r²SCAN+rVV10 predicts that the reaction Ge-Ge + NH3 → Ge-NH2 + H-Ge of one molecule with one Ge-Ge bond in GeSe glass (at one 2.5 Å bond picked for a low transition state and for a low product, with the attacked Ge bonded to 3 Se and 1 Ge, and the leaving Ge to 4 Ge at angles of 82°, 107° and 112° to the bond) (remark: this method missed its lab check on reaction energies; a learned potential made the glass) has a free energy change of the reaction at 25 °C with every gaseous species at 1 bar of 0.80 eV, a free energy change of the reaction at 400 °C with every gaseous species at 1 bar of 1.39 eV and a free energy change of the reaction at 900 °C with every gaseous species at 1 bar of 2.12 eV.